| Formula | Space group | Theory | Energy separation of the spin-split valence bands [meV] | Valence-band spin-splitting constant [eV Å] | CB spin splitting [meV] | CB spin-splitting coefficient α [eV Å] |
|---|---|---|---|---|---|---|
| C10H10N2O6 | P21/c | r²SCAN with spin–orbit coupling | 0.00 | 0.00 | 0.00 | 0.00 |
| YAgCs2Br6 | Fm-3m, #225 | r²SCAN with spin–orbit coupling | 0.00 | 0.00 | 0.00 | 0.00 |